DFT results

According to ωB97X-D3(BJ), the reactant complex of the gas-phase reaction Hf(CH3)2Cp2 + HOSiH2OSiH2OH → Hf(OSiH2OSiH2OH)(CH3)Cp2 + CH4 (singlet; second reactant: a molecular model of a pair of neighbouring silanols; surface modeled: silica) has a Hf-C internuclear distance for the bond broken in going from reactants to products of 2.28 Å, a Mayer bond order for the hafnium–carbon bond that undergoes cleavage in the reaction of 1.00, a H-O internuclear distance for the bond broken in going from reactants to products of 0.97 Å, a Mayer bond order for the hydrogen–oxygen bond that undergoes cleavage in the reaction of 0.85, a r_Hf–O (bond formed during the reaction) of 3.95 Å and a Mayer bond index of the Hf-O bond that the reaction creates of 0.03. According to PBE0-D3(BJ)//ωB97X-D3(BJ), the appearance of I⁺ from gaseous WI₅ under electron impact (co-products: WI₄ + 2 e⁻) (remark: not checked against measurements; includes a large, rough spin-orbit shift) has a thermodynamic threshold energy at 0 K of 11.63 eV. At the HSE06 hybrid DFT level, a Si atom (bonded to 1 O at 1.67 Å, 1 C at 1.86 Å and 2 Si at 2.31 to 2.33 Å; bonded to the added C; 0.7 Å into the Si from the Si/SiO2 interface at the channel's upper face) at a Si dangling bond (backed by two Si and one O) with added CH3 (charge 0; 0.2 Å into the amorphous SiO2 from the Si/SiO2 interface at the channel's upper face) in a stack of HfO₂/SiO₂ gate stack on Si(001) (remark: one small model of the interface) shows a q_IAO(Si) in the ground state of 0.85 e. At the ωB97X-D3(BJ) level, the activated complex in the gas-phase reaction between SiCl₃(CH₂CH₂CH₃) and Si(NH₂)₄ yielding SiCl₂(NH₂)(CH₂CH₂CH₃) and SiCl(NH₂)₃ (singlet path; second reactant: a molecular model of an amino group; surface modeled: silicon nitride) shows a Si···Cl separation in the bond undergoing cleavage of 2.81 Å, a Mayer bond order of the scissile silicon–chlorine bond of 0.31, a Si···N separation in the bond undergoing cleavage of 1.88 Å, a Mayer bond order of the scissile silicon–nitrogen bond of 0.76, an interatomic distance R(Si-N) of the incipient bond of 1.83 Å and a BO_Mayer(Si–N) of the forming bond of 0.91. According to r2SCAN+rVV10 with PBEsol's Born charges and ε∞, the anatase polymorph of TiO₂ with 1 La and 1 P incorporated substitutionally at Ti sites for every 8 formula units (minimum-energy configuration among those examined, no residual stress, sp. gr. P1, anatase parent-cell axes (a ≤ b), monodomain at constant strain and 0 K) (remark: this method missed its lab check; the anatase cell is probably only metastable; the anatase cell is partly reconstructed) has a smallest principal static dielectric constant εs,min of 17.9, a middle eigenvalue of the static dielectric tensor of 27.7 and a static relative permittivity εr (maximum principal value) of 38.4. According to r2SCAN+rVV10, the etch step (*O)2Si(OH)2 + HF(g) → (*O)SiF(OH)2 + *OH (HF breaking the Si-O back bond, with a neighbouring group of the surface as the proton's relay) on OH-terminated a-SiO₂, 4.1 OH/nm² (Si site with initial Si–O bond lengths of 1.60, 1.63, 1.64 and 1.64 Å, cell area 1.45 nm²) (remark: this method missed its lab check on barriers; one patch of a glass that a learned potential made; one site of one small amorphous model; the surface is metastable, as it has a lower form) has a forward activation barrier starting from the adsorbed reactant of 2.07 eV, an ETS − E_separated reactants of 1.38 eV and an energy barrier for the back reaction of 2.00 eV. According to ωB97M-V//ωB97X-D3(BJ), the gas-phase dissociative ionization e⁻ + Ir(PF3)3 → Ir(PF3)2⁺ + PF3 + 2 e⁻ (remark: not checked against measurements) has a thermodynamic threshold energy at 0 K of 9.38 eV. According to optB88-vdW//r2SCAN+rVV10, the reaction C5H7O2* + H2 → Hacac + H* at a full inhibitor layer of acetylacetone (enol) (bound by Hacac → C5H7O2* + ½ H2; 2.7 per nm²) on bare W(110) surface (1.48 nm² surface unit cell) (remark: r2SCAN+rVV10 missed its lab check on layers' densities and losses) has an ETS − EIS, with the adsorbed state as initial state (IS) of 0.70 eV, an energy of the transition state with respect to the separated reactants of 0.63 eV, a highest barrier measured from an on-path minimum of 1.62 eV, an adsorbed-product state energy with respect to the isolated reactants of -0.09 eV, a reaction energy between isolated reactants and isolated products of 2.12 eV and a ΔE_des (gaseous product) of 2.21 eV. According to RPBE, Cu segregant at the Ti-terminated Ir(111)/TiN(111) coincidence interface (1 solute per 1.02 nm², 16:13 surface unit cell match, twist angle 13.9°, TiN strain 0.8% and 0.8%) (remark: the same calculation in r2SCAN missed its lab check; an idealized interface, with no sites tried inside the TiN; the conductor would break within itself first) has a ΔW_sep per solute atom (Rice-Wang), solute on the TiN fracture surface, negative for embrittlement of -0.27 eV. At the transition-state theory on r2SCAN+rVV10 level, the reaction B-N + H2 → B-H + H-N of one molecule with one B-N bond in sp²-bonded amorphous BN (one bond chosen as representative, 1.44 Å long, coordination 3 N at the attacked B and 3 B at the leaving N, angles to the bond at that N 110° and 119°) (remark: not checked against measurements; the glass is a bond-switching model; other bonds change too; may be several orders of magnitude too high; no tunnelling or back reaction) shows a log₁₀ of the elementary-step rate constant in s⁻¹ once the molecule has reached the bond, at 25 °C of -23.6 and a log10 of the rate in s⁻¹, normalized per bond, at the equilibrium gas loading for 1 bar and 25 °C of -28.5. According to HSE06 hybrid DFT, the nitrogen-on-oxygen substitutional defect in InGaZnO₄ (amorphous) (where the host O had bonds of 1.81 Å to Ga, 2.00 Å to Zn and 2.10 Å to In) (remark: a learned potential made the glass; not checked against measurements, and a related check on crystals missed; one site in one model) has a (-/+) CTL above the VBM of 1.65 eV. According to HSE06 ΔSCF on r2SCAN+rVV10 geometries, a Si atom (in H2ISi; bonded to 2 H and I, and to Ge of the surface) of reacted SiH2I2 (split into H2ISi (on Ge) and I (on Ge)) on Ge(100)-p(2×2) (clean, buckled dimers) (coverage 0.78 × 10¹⁴ cm⁻²) (remark: its lab check passed, but had no case like this; other products may be lower; less sure, as electrons probably drifted into a level that the hole pulls down) has a Si 2p3/2 BE (vs. E_vac of the adsorbate-free surface, one-point calibration to experiment) of 105.66 eV.